CaZn₂Al₂ (I4/mmm, tetragonal), r2SCAN structure
functional: LAK + Boltzmann transport with a constant relaxation time
remark: the same calculation in r2SCAN missed its lab check on Hall coefficients for a constant mean free path
ordinary Hall effect (OHE) coefficient in a weak a-axis magnetic field at 295 K (negative for electrons): 0.956 ×10⁻¹⁰ m³/C
ordinary part of the weak-field Hall coefficient at 295 K for H//c (R_H < 0 if electron-like): 0.413 ×10⁻¹⁰ m³/C
orientationally averaged weak-field ordinary Hall coefficient at 295 K: 0.775 ×10⁻¹⁰ m³/C

H₂S on AlN(101̄0) where each outermost Al holds one NH₂ and each outermost N holds one H, coverage 1.08 per nm², intact
functional: r²SCAN+rVV10
remark: not checked against measurements; at best metastable, as a reacted form is lower in r2SCAN+rVV10
energy of adsorption, negative when adsorption is favorable: -0.36 eV

gas-phase dissociative ionization e⁻ + Rh(NMe2) → Rh + NMe2⁺ + 2 e⁻
functional: CCSD(T)//ωB97X-D3(BJ)
remark: not checked against measurements; a ground state's spin is unsure; an atom's spin-orbit lowering may be too small; the ion is taken intact, though it has a lower isomer
E_th (thermochemical, 0 K): 11.20 eV

dissociative ionization of gaseous SiH₃(NCO) to SiH₃⁺ + NCO + 2e⁻ by electron impact
functional: CCSD(T)//ωB97X-D3(BJ)
remark: not checked against measurements
E_th (thermochemical, 0 K): 13.05 eV

gaseous GaF3, name: gallium trifluoride
functional: CCSD(T)//ωB97X-D3(BJ)
remark: not checked against measurements
AIE: 14.19 eV
VEA: 0.63 eV
adiabatic electron affinity: 1.77 eV
anion vertical electron detachment energy (VEDE): 3.20 eV

zinc-blende Si₀.₅Ge₀.₅ (F4̄3m, cubic), Cu_Si, an ordered alloy, charge 0, spin 1/2, about Cs symmetry, nucleus: Cu with 4 Ge at 2.33 to 2.39 Å, part of the defect, 2.39 Å from the atom with the most spin
functional: DD-PBE0 on HSE06 geometries
remark: transition-metal guests' couplings missed their lab check; not the lowest state that a search found; not HSE06's ground state; probably depends on the cell's size; a mean over unlike nuclei or directions; sensitive to the k-mesh; rough, as it's sensitive to the k-mesh; the orbital term is left out, and may be large
dipolar ⁶³Cu hyperfine coupling A_dip (A∥ = A_iso + 2A_dip): 45.2 MHz

gas-phase dissociation n-C3F7OCH3 → n-C3F7 + OCH3, parent molecule: heptafluoropropyl methyl ether
functional: PBE0-D3(BJ)//ωB97X-D3(BJ)
remark: not checked against measurements
energy required to break the bond at T = 0 K: 3.98 eV

NO* → N* + O* on Si-terminated NiSi₂(111)
functional: RPBE//rev-vdW-DF2
remark: the surface itself rearranges
transition-state energy relative to the adsorbed reactant: 0.37 eV

polar orthorhombic (Pca21) Hf0.5Zr0.5O2 with Ca on 3.12% of the cation sites and compensating vacancies on 1.56% of the O sites, (001) film at +2% biaxial strain, one quasi-random Zr16Hf15CaO63 cell, single domain, axis 1 the long one and 3 along the polarization as counted from fluorite
functional: r2SCAN
remark: not checked against measurements
C44: 80 GPa
C55: 56 GPa
C66: 92 GPa

reaction 3 Mo(PF3)6(g) + 2 SiHCl3(g) → Mo3Si(s) + SiCl4(g) + 18 PF3(g) + 2 HCl(g)
functional: ωB97M-V with measured sublimation enthalpies and rev-vdW-DF2's formation energy of the solid
remark: this method missed its lab check
enthalpy of reaction at 298 K: 6.95 eV

gas-phase dissociation ZnMe(NCO)⁺ → ZnMe⁺ + NCO
functional: ωB97M-V//ωB97X-D3(BJ)
remark: not checked against measurements
0 K dissociation energy: 1.63 eV

wurtzite AlN in which Ca replaces 6.25% of the cations and 2.08% of the N sites are left vacant for charge compensation, stress-free, one quasi-random Al45Ca3N47 cell
functional: HSE06
√(C_33^D/ρ): 10.22 km s⁻¹